Simulation summary

gallium antimonide-I, point defect Si_Ga, growth conditions chosen to minimise the dopant's formation energy, chemical potentials of 0 eV (Si) and -0.42 eV (Ga) referenced to the elements; r2SCAN+rVV10 with HSE06 band edges (remark: an unsure finite-size correction; not checked against measurements); defect formation energy ΔH_D,q (q = +1, E_F = E_V) 0.30 eV; defect formation energy ΔH_D,q (q = -1, E_F = E_V) 2.48 eV; formation energy ΔE_f with the Fermi level at the center of the bandgap 0.74 eV
one Mn atom on free-standing monolayer 1H-MoSe2 with a vacancy of one Mo and three of its Se neighbours (cut from the upper face), where it lands from below; r2SCAN+rVV10; Q_B(Mn) 0.79 e; Hirshfeld magnetic moment of Mn 3.77 Bohr magnetons; total magnetic moment 5 Bohr magnetons; shortest Mn-Se distance 2.37 Å; shortest Mn-Mo distance 2.89 Å
4H-silicon carbide in P6₃mc, point defect Feᵢ, 4H polytype, charge 0, spin 1, about C3v symmetry, nucleus: Fe with 4 C at 1.83 to 2.05 Å and 6 Si at 2.21 to 2.33 Å, part of the defect and with the most spin; r2SCAN on HSE06 geometries (remark: transition-metal guests' couplings missed their lab check; the orbital term is left out, and may be large); isotropic hyperfine constant a of iron-57 -8.63 MHz; ⁵⁷Fe dipolar hyperfine parameter A_dip (A∥ = A_iso + 2A_dip) 2.52 MHz
gaseous SrS⁺, doublet, cation of: strontium monosulfide; ωB97X-D3(BJ); Sr–S separation 2.566 Å